At the r2SCAN+rVV10 level, Hf₃S₃Se₂Te [P3m1] shows a theoretical electronic band gap of 0.00 eV. According to PET-OMat-S (machine-learned potential), Na₂GeN₂ [I4/mmm] has a B0 of 37 GPa. At the DFT (r2SCAN) level, Cu₂BeGeTe₄ [I4̄2m] shows an average DOS within approximately ±0.2 eV of the Fermi level of 0.112 states/eV per atom. At the PET-MAD-S 1.6 (machine-learned potential) level, Pt2AgSn [Fm-3m] shows a mean atomic volume of 17.0 Å3/atom.